The reaction O-ZnCl* + H → O-Zn* + HCl (ligand's removal by a hydrogen atom; following O-H* + ZnCl2 → O-ZnCl* + HCl; the grafted Zn is bonded to one O and one OH of the surface) on α-cristobalite SiO2(101) with 4.9 Q3 silanols (single Si-OH) per nm² (1.63 nm² supercell) was studied in transition-state theory on r2SCAN+rVV10 (remark: not checked against measurements), where its log10 of the number of barrier crossings per second per free site from the gas at 1 Torr, 100 °C equals -0.2, its log10 of the number of barrier crossings per second per free site from the gas at 1 Torr, 200 °C equals 1.0, its log10 of the number of barrier crossings per second per free site from the gas at 1 Torr, 300 °C equals 1.8 and its log10 of the number of barrier crossings per second per free site from the gas at 1 Torr, 400 °C equals 2.4.